Calculated properties

## Zr<sub>3</sub>PO (R-3)
revTPSS results
density of states within about 0.2 eV of the Fermi level: 0.416 states/eV per atom

## W<sub>2</sub>Mo<sub>2</sub>Se<sub>3</sub>Te<sub>5</sub> (Cm), at 2 GPa
mTASK results
hole mass (harmonic mean over directions): 1.009 m_e

## Y<sub>6</sub>Al<sub>2</sub>CN (P4/mmm)
SevenNet-0 (machine-learned potential) results
shear modulus (Hill average): 34.04 GPa
Young's modulus (Hill average): 88.39 GPa
elastic constant C11: 138.2 GPa
elastic constant C12: 42.32 GPa
elastic constant C13: 40.96 GPa
elastic constant C33: 133.0 GPa

## Hg<sub>4</sub>ZnSe<sub>4</sub>Te (Imm2), -2% biaxial strain in the (001) plane
r2SCAN results
volume: 29.0 Å³ per atom